Computed values

GeS₂ [P4₂/nmc, No. 137] / optB88-vdW (remark: doubtful: it includes the strain energy of another functional's geometry) / E_f -0.41 eV/atom; vs observed: GeS2 (phase not stated): formation enthalpy = -125.4 kJ/mol (298 K)
In₂SbSe [P4/mmm, No. 123] / PET-OMAD-S (machine-learned potential) / E_f -0.25 eV/atom
HgInPS [R3m, No. 160] / TM / E_f -0.18 eV/atom
LaAgZn₂Al [Imm2, No. 44] / PBEsol / E_f -0.32 eV/atom
LiPtGa [P6₃/mmc, No. 194] / r2SCAN+rVV10 / E_f -0.70 eV/atom
CsLiSO₄ [F4̄3m, No. 216] / RPA@r2SCAN / E_f -2.07 eV/atom
Pt3Cd2 [P-3m1] / r2SCAN+SOC / E_f -0.15 eV/atom
Ba₂LaVO₆ [Fm3̄m, No. 225] / HSE06 / E_f -2.95 eV/atom
RbCdInCl₆ [P312, No. 149] / SevenNet-l3i5 (machine-learned potential) / E_f -1.37 eV/atom
Ti₃S₄Te₂ [P3̄m1, No. 164] / rVV10 / E_f -1.19 eV/atom
Hg₂Al [Cmmm, No. 65] / r2SCAN+D3(BJ)-ATM / E_f 0.23 eV/atom
AlInSSe₂ [Cc, No. 9] / PET-OMat-S (machine-learned potential) / E_f -0.72 eV/atom
WRu₃Si₄ [R3, No. 146] / BEEF-vdW / E_f -0.46 eV/atom
YCo₂P₂ [I4/mmm, No. 139] / HSE06 / E_f -1.03 eV/atom
ordered GeS₀.₄Se₀.₆ [R3̄m, No. 166] / BLYP (remark: doubtful: it includes the strain energy of another functional's geometry) / E_f -0.12 eV/atom
Sr₃Ga₃Ge₂SbO₁₄ [P321, No. 150] / r2SCAN+D3(BJ) / E_f -2.42 eV/atom
Ge₆SSeTe₄ [P3m1, No. 156] / r2SCAN+rVV10 / E_f -0.08 eV/atom
W2TaVC2 [Cm] / MS-PBEl / E_f -0.17 eV/atom
Mg2B [P-3m1] / r2SCAN / E_f -0.07 eV/atom
ordered Rb₀.₅K₀.₅TlAg₂Te₂ [C2/m, No. 12] / r2SCAN / E_f -0.52 eV/atom
As₃PTe₆ [Cm, No. 8] / mBEEF (remark: doubtful: it includes the strain energy of another functional's geometry) / E_f 0.06 eV/atom
Ag₂CuSiTe₄ [I4̄2m, No. 121] / vdW-DF-cx (remark: doubtful: it includes the strain energy of another functional's geometry) / E_f 0.02 eV/atom
Al₅N₄ [R3̄m, No. 166] / optB88-vdW (remark: doubtful: it includes the strain energy of another functional's geometry) / E_f -1.23 eV/atom
Ba2CdAs2 [Cmc21] / MACE-MPA-0 (machine-learned potential) / E_f -0.93 eV/atom